First-principles data

With r2SCAN on r2SCAN+rVV10 geometries, we obtain for a Br atom (in Br3Hf; bonded to Hf, and to Si of the surface) of reacted HfBr4 (split into Br3Hf (on O and Si) and Br (on Si)) on dried amorphous SiO2, with strained, exposed Si and 1.4 free OH per nm² (coverage 0.69 per nm²) (remark: one small patch, and a learned potential made the glass; the surface is metastable, as it has a lower form; other products may be lower) a ground-state Bader charge of Br of -0.67 e, a q_Bader(Br) with the core hole (hole charge included) of 0.06 e and a core-hole-induced increase in the adsorbate's Bader electron count (overestimates CT) of 0.22.
Calculations on Br at an interstitial site in Ru (P6₃/mmc) (Br at its preferred site, with 4 Ru in its coordination shell) with r²SCAN yield a partial charge on bromine from Bader analysis of -0.15 e and a Br Bader volume of 12.7 Å^3.
With r²SCAN, we obtain for one bromine atom captured by a single vacancy in Mo (Im3̄m) (Br at a site neighboring 14 Mo) a partial charge on bromine from Bader analysis of -0.71 e and a Br Bader volume of 17.3 Å^3.
With r2SCAN on r2SCAN+rVV10 geometries, we obtain for a Br atom (bonded to Al) of intact adsorbed AlBr3 on clean Cu(111) (adsorbed at an areal density of 1.14/nm²) a ground-state Bader charge of Br of -0.76 e, a q_Bader(Br) with the core hole (hole charge included) of -0.04 e and a core-hole-induced increase in the adsorbate's Bader electron count (overestimates CT) of 0.68.
Calculations on a surface Br atom (bonded to Si; level with the surface's top heavy atom; one of 8 alike) of Br-terminated Si(100)-(2×1) (one Br per dimer atom) with r2SCAN on r2SCAN+rVV10 geometries yield a ground-state Bader charge of Br of -0.65 e and a q_Bader(Br) with the core hole (hole charge included) of 0.02 e.
Calculations on a Br atom (in Br2Hf; bonded to Hf, and to Hf of the surface; accepting an H bond from O) of the adsorbed product of the step O-H* + O-HfBr3* → (O)2HfBr2* + HBr (earlier: HfBr4 binds at O-H and loses Br as HBr) on HfO₂(1̄11) (monoclinic, hydroxylated, 2.3 terminal OH nm⁻² + 2.3 bridging OH nm⁻²) (adsorbed at an areal density of 0.76/nm²) with r2SCAN on r2SCAN+rVV10 geometries (remark: the product may have lower forms) yield a ground-state Bader charge of Br of -0.67 e, a q_Bader(Br) with the core hole (hole charge included) of 0.06 e and a core-hole-induced increase in the adsorbate's Bader electron count (overestimates CT) of 0.24.